Calculated properties

formula	symmetry	system	theory	height of the lowest empty d state above the conduction band bottom from one-shot GW on top of HSE06 [eV]
ZnMnSe$_2$	P$\bar{4}$m2, no. 115	start: HSE06	spin-polarised G0W0@HSE06	0.56
rhombohedral lanthanum chromium oxide	-	-	spin-polarised G0W0@HSE06	0.00
ZnFeO$_2$	Fdd2, no. 43	start: HSE06	spin-polarised G0W0@HSE06	3.00
CoFe3Al2O8	Imm2	start: HSE06	spin-polarised G0W0@HSE06	0.00
AgCoF$_3$	R$\bar{3}$c, no. 167	start: HSE06	spin-polarised G0W0@HSE06	3.04
chromium antimonate	I4$_1$md, no. 109	start: HSE06	spin-polarised G0W0@HSE06	1.39
FeAuF$_6$	R$\bar{3}$, no. 148	start: HSE06	spin-polarised G0W0@HSE06	0.00
cubic CsFeO$_2$	-	-	spin-polarised G0W0@HSE06	0.35
Mn$_3$HF$_5$	Pmn2$_1$, no. 31	start: HSE06	spin-polarised G0W0@HSE06	0.06
VSbO4	I41md	start: HSE06	spin-polarised G0W0@HSE06	1.09
CuCrF$_6$	R$\bar{3}$, no. 148	start: HSE06	spin-polarised G0W0@HSE06	0.00